- Y2Pd4Ga3 [Cmce]: r2SCAN meta-GGA reflectance at 450 nm 45 %, reflectance at 550 nm 53 %, reflectance at 633 nm 58 %, reflectance at 650 nm 59 %
- tetragonal ordered Mg0.9375Zn0.0625O [P4/mmm]: r2SCAN meta-GGA CBM effective mass 0.38 mₑ
- TlPb2PuBr8 [P2/m]: r2SCAN+rVV10 Pu–Br nearest-neighbor distance 2.86 Å, Pb–Br nearest-neighbor distance 2.94 Å, Tl–Br nearest-neighbor distance 3.21 Å
- tetragonal Ba2RhZn4 [I4/mmm]: r2SCAN meta-GGA elastic constant C11 96.9 GPa, elastic constant C12 19.2 GPa, elastic constant C13 14.4 GPa, elastic constant C33 63.1 GPa, elastic constant C44 5.0 GPa, elastic constant C66 14.5 GPa